Within vdW-DF2, FeCu8 (space group I4/mmm) (remark: not the ground state) is found to have a density of states N(E) averaged over approximately EF ± 0.2 eV of 0.623 states/eV per atom, a spin polarisation near the Fermi level of -56.57 % and a maximum site-projected spin moment of 2.381 Bohr magnetons.
Mn2LaGeSi (100) (space group I4mm, no. 107) (d_slab = 6.0 Å) was studied in HSE06 hybrid DFT, where its density of states N(E) averaged over approximately EF ± 0.2 eV equals 0.323 states/eV per atom, its spin polarisation near the Fermi level equals 18.72 % and its maximum site-projected spin moment equals 3.662 Bohr magnetons.
Within DFT-LDA, AlY3 (111) (space group Pm-3m, no. 221) (d_slab = 8.2 Å) is found to have a density of states N(E) averaged over approximately EF ± 0.2 eV of 1.402 states/eV per atom.
BiInCuCo (010) (space group Pmc21, no. 26) (d_slab = 5.5 Å) was studied in DFT (PBEsol), where its density of states N(E) averaged over approximately EF ± 0.2 eV equals 0.662 states/eV per atom and its maximum site-projected spin moment equals 0.699 Bohr magnetons.